RPBE gives the (332)[1-10] symmetric tilt grain boundary in θ-CuAl2 (remark: not checked against measurements; sensitive to the k-points) a γ_GB of 0.175 J/m2. r2SCAN+rVV10 gives a free-standing (10-10) film of 6 cation layers cut from wurtzite (P63mc) ZnO (at +2% biaxial strain, bare) (remark: not checked against measurements) a polar displacement in the middle of the film as a fraction of the bulk value, along the bulk displacement direction of 101 %, an in-plane polar displacement of cations relative to anions at the film centre (magnitude) of 0.669 Å and a magnitude of the out-of-plane cation–anion polar displacement at the film center of 0.001 Å. DD-PBE0 gives interstitial H in amorphous InGaZnO4 (cooling rate of 270 × 10¹² K/s) (168-atom sample no. 4, Fermi level at the conduction band minimum, against ½H2) (remark: a learned potential made the glass; not checked against measurements) a formation energy of the energetically most favourable site, charge +1 of -0.83 eV and a minimum formation energy across sites in the -1 charge state, excluding non-hydride configurations at -1 of -0.16 eV. RPBE//r2SCAN+rVV10 predicts that a full inhibitor layer of trimethoxy(phenyl)silane (bound by SiPh(OMe)3 → SiC9H13O3* + ½ H2) on bare W(110) (1.48 nm² cell, 1.3 molecules per nm²) (remark: r2SCAN+rVV10 missed its lab check on layers' densities and losses; a molecule has in effect broken) has a mean reaction energy, ΔE_rxn, per molecule of 0.11 eV and a ΔE for re-adding the most weakly bound molecule to the layer of 0.85 eV. ωB97X-D3(BJ) gives the gas-phase reaction HfCpCl3 + Si(NH2)(OSiH3)3 → Hf(NH2)Cl3 + Si(OSiH3)3(cyclo[CHCHCHCHCH]) (second reactant: a molecular model of an amino group on oxide; surface modeled: silicon oxynitride) a length of the reacting Hf–C bond in the first reactant of 2.47 Å, a Mayer's bond order for the reacting hafnium-carbon bond in the first-listed reactant of 1.82, a Hirshfeld charge of Hf in the first reactant of 0.56 e, a reacting Si-N bond distance in reactant 2 of 1.70 Å, a Mayer bond order (MBO) of the reactive Si–N bond in the second reactant of 1.31 and a Hirshfeld charge of the reacting Si atom in the second reactant of 0.58 e. r2SCAN+rVV10 gives the reaction O-H* + O-BCl2* → (O)2BCl* + HCl (later ligand exchange; following O-H* + BCl3 → O-BCl2* + HCl; the grafted B is bonded to one O and one OH of the surface) on OH-terminated amorphous SiO2 (4.1 OH/nm²) (1.45 nm² cell) (remark: one patch of a glass that a learned potential made) a transition-state Bader charge of the reacting H atom of 0.64 e, a transition-state Bader charge of the reacting O atom of -1.54 e, a transition-state Bader charge of the reacting B atom of 2.30 e and a transition-state Bader charge of the reacting Cl atom of -0.68 e. rev-vdW-DF2//r2SCAN+rVV10 gives the reaction H(g) → H(surface) on Si(110), with one H on each top Si atom, after adsorbing 1.6 H per nm² (1.25 nm² cell) (remark: r2SCAN+rVV10 missed its lab check on metals; a rebuilt layer, which a real surface needn't reach) a mean differential reaction energy over the range from zero to this coverage of -2.22 eV. r2SCAN-D4//PBE0-D3(BJ) predicts that the gas-phase reaction CH2CCHCCH → CHCCHCCH + H (remark: not checked against measurements) has a 298 K enthalpy of reaction of 339.3 kJ/mol.